Simulation summary

a free-standing (110) film of 2 cation layers cut from tetragonal (P42/nmc) HfO2, indexed on a 3.6 × 3.6 × 5.2 Å cell, bare, held to its symmetry; r2SCAN+rVV10 (remark: not checked against measurements; keeps its phase only while its symmetry is held); cation Bader charge averaged over cation layer 1 on both sides (layer 1 = outermost) 2.55 e
antipolar o-ZrO2 (010) film (Pbca, freestanding, 6 cation layers thick), orientation given for a 10.1 × 5.3 × 5.1 Å bulk cell, uncapped film at its equilibrium in-plane lattice constants, areas referred to the as-cut film; r2SCAN+rVV10 (remark: not checked against measurements); cation Bader charge averaged over cation layer 1 on both sides (layer 1 = outermost) 2.59 e; cation Bader charge averaged over cation layer 2 on both sides (layer 1 = outermost) 2.68 e; cation Bader charge averaged over cation layer 3 on both sides (layer 1 = outermost) 2.68 e